First-principles data

## gas-phase reaction [AlMeCl2]2 → 2 AlMeCl2
ωB97M-V//PBE0-D3(BJ) results
reaction free energy at 500 K and 1 bar: 30 kJ/mol
reaction free energy at 700 K and 1 bar: -9 kJ/mol

## gas-phase reaction AlMeCl2(thf) → AlMeCl2 + THF, thf: tetrahydrofuran
ωB97M-V//PBE0-D3(BJ) results
remark: this method missed its lab check
reaction free energy at 500 K and 1 bar: 42 kJ/mol
reaction free energy at 700 K and 1 bar: 6 kJ/mol

## gas-phase reaction Cr(PF3)3 → Cr(PF3)2 + PF3
ωB97M-V//PBE0-D3(BJ) results
remark: this method missed its lab check; a ground state's spin is unsure
reaction free energy at 500 K and 1 bar: 6 kJ/mol
reaction free energy at 700 K and 1 bar: -29 kJ/mol